Simulation summary

According to DFT (PBEsol), RbK2TlI4 (rubidium potassium thallium iodide) in P2/m, No. 10 (remark: doubtful) has an electron effective mass of 0.49 m_e. According to mBEEF, YWO4 in Cmmm (remark: doubtful: it includes the strain energy of another functional's geometry) has a formation energy of -2.81 eV/atom. According to DFT (PBEsol), ordered AgAlSe1.5Te0.5 in C2, No. 5 has an electron effective mass of 0.12 m_e. At the PET-MAD-S 1.6 (machine-learned potential) level, intermetallic Ag2CuAl in P4mm, No. 99 (remark: doubtful: it relaxed to a cell whose proportions differ from the given one's by over 8%) shows a formation energy of -0.04 eV/atom. According to HSE12+SOC, intermetallic HgAl2 in Fm-3m, No. 225 has a calculated band gap of 0.00 eV. According to DFT (r2SCAN), intermetallic WMoCuAl9 in P312, No. 149 has a lattice constant a of 4.862 Å, a lattice constant c of 8.711 Å, a density of 5.457 g/cm³ and a mean distance to the nearest neighbour of 2.682 Å. According to DFT-LDA, Al3B2As5 in R3m, No. 160 (-2.4% biaxial strain in the (10-10) plane) has a calculated smallest direct gap of 0.406 eV. According to DFT (PBEsol), intermetallic Ti4W3Al in Pmmm, No. 47 has a density of states within about 0.2 eV of the Fermi level of 1.052 states/eV per atom, a shear modulus (Hill average) of 61.86 GPa, a Young's modulus (Hill average) of 166.3 GPa, a Poisson's ratio (Hill average) of 0.344, a longitudinal speed of sound in a polycrystal of 5.043 km/s and a transverse speed of sound in a polycrystal of 2.457 km/s.